Calculations on a neutral iridium monovacancy (V_Ir) in IrPt3Ge4 (Pm, monoclinic) (32-atom host supercell) with r2SCAN yield an average outward displacement of the defect's nearest neighbors of -0.063 Å and a largest displacement magnitude among host-lattice atoms of 0.164 Å.

Calculations on an antimony-on-indium substitution (Sb_In) (site 2 of 2) in In3AlAs4 (R-3m, rhombohedral) (on 1 of 12 sublattice sites) with r2SCAN yield a substitution energy of 0.37 eV.

With optB86b-vdW, we obtain for Te substituting for Ir in Ba2IrO4 (I4/mmm) (1 in 5) a DOS near EF (about ±0.4 eV) of 0.389 states/eV per atom.

Calculations on a neutral Cu interstitial in CaCu2Zn2 (I4/mmm) (25-atom cell) with r2SCAN yield a DOS near EF (about ±0.4 eV) of 0.410 states/eV per atom.